Computed values

| Crystal | Theory | Remark | Result |
|---|---|---|---|
| gas-phase reaction Al(C2H5)2(EtCp) → Al(C2H5)2 + EtCp | rev-vdW-DF2//PBE0-D3(BJ) | not checked against measurements | Δ_rH(298 K) 305.3 kJ/mol |
| the gas-phase reaction MgF2 + NH3 → MgF(NH2) + HF | ωB97M-V//PBE0-D3(BJ) | not checked against measurements | ΔH_rxn at 298 K 113.3 kJ/mol; Gibbs free energy of reaction at 298 K and 1 bar 110 kJ/mol; Gibbs free energy of reaction at 500 K and 1 bar 107 kJ/mol; Gibbs free energy of reaction at 700 K and 1 bar 103 kJ/mol |